Calculated properties

Calculations on an O atom (bonded to 3 Ga at 1.84 to 2.06 Å) in amorphous Ga2O3 (defect-free, quenched sample 2) with HSE06 on r2SCAN geometries (remark: such values missed their lab check; a learned potential made the glass) yield a quadrupole coupling C_Q of ¹⁷O of 6.44 MHz.
Calculations on the reaction O-H* + WF6 → O-WF5* + HF (first ligand exchange) on amorphous SiO2 with 4.1 OH per nm² (1.45 nm² cell) with HSE06-D3(BJ)//r2SCAN+rVV10 with a ωB97M-V cluster correction (remark: not checked against measurements; one patch of a glass that a learned potential made) yield an adsorption energy before reaction (negative if bound) of -0.63 eV, a reaction energy (from the separated reactants to the separated products) of 0.06 eV, a reaction energy (from the separated reactants to the adsorbed products, before desorption) of -0.40 eV and a desorption energy of the gaseous product of 0.47 eV.
With HSE06 on r2SCAN geometries, we obtain for an In atom (bonded to 5 O; to 6 O without the defect; 2.39 Å from the defect) at an O vacancy (charge 0; the missing O was bonded to 3 In and 1 Ga; nearest metals In at 1.5 Å, In at 2.1 Å, In at 2.4 Å, Ga at 2.8 Å and In at 3.7 Å) in a-InGaZnO4 (cooling rate 270 K/ps) (remark: such values missed their lab check, which had only other elements; a learned potential made the glass) a quadrupole coupling C_Q of ¹¹⁵In of -218 MHz.
Calculations on the CsCl-type RhAl(110) / 4 atomic planes of rock-salt TiN(001) / CsCl-type RhAl(110) junction (bottom-up layer order, 7:10:7 surface meshes in the common cell, largest strain 1%, in-plane misorientation of close-packed rows 9° between layers 1 and 2 and 9° between layers 2 and 3) with PBEsol + Landauer transport (remark: the same calculation in r2SCAN missed its lab check on sharp joins of pure metals; an idealized interface) yield a specific resistance of 6.01 fΩ m², a mean electron reflection probability of 71.5 % and a Landauer conductance per area of 0.1189 ×10¹⁵ S/m².
With rev-vdW-DF2, we obtain for the Cl adatom on freestanding 1L β-arsenene (remark: not checked against measurements) a binding energy of the free neutral atom to the sheet (positive if bound) of 1.74 eV.
Calculations on the etch step (*Si)GeH2F → *SiF + GeH2(g) (GeH2 leaving) on Si(111) surface with each topmost Si atom bonded to one H atom (in-plane cell area of 1.15 nm²) with HSE06-D3(BJ)//r2SCAN+rVV10 with a CCSD(T) cluster correction (remark: r2SCAN+rVV10 missed its lab check on desorption) yield a reaction energy (to the separated products) of 1.53 eV.
Calculations on Hf0.5Zr0.5O2 (polar orthorhombic Pca2₁) doped with Ga on 6.25% of the cation sublattice and charge-balanced by vacancies on 1.56% of O sites (film orientation (001), biaxial strain -1%, one Hf15Zr15Ga2O63 SQS, switching path: uniform, polar ↔ spacer layer swap) with r2SCAN+rVV10 yield a mean travel of the anions relative to the cations of 0.505 Å and an effective charge of an anion over its travel of -2.00 e.
Calculations on the reaction SiCl3CH3* → SiCl2CH3* + Cl* on Ru/Si-terminated CsCl-type RuSi(110) with harmonic transition-state theory on r2SCAN+rVV10//rev-vdW-DF2 (remark: the same calculation in rev-vdW-DF2 missed its lab check on barriers; DFT didn't follow the whole path) yield a log10 of the forward rate constant in s⁻¹ (200 °C) of 3.9, a log10 of the forward rate constant in s⁻¹ (300 °C) of 5.3, a log10 of the forward rate constant in s⁻¹ (400 °C) of 6.3, a log10 of the backward rate constant in s⁻¹ (300 °C, per site at unit coverages) of -1.2 and a log10 of the reaction probability per collision from the gas (300 °C) of -5.9.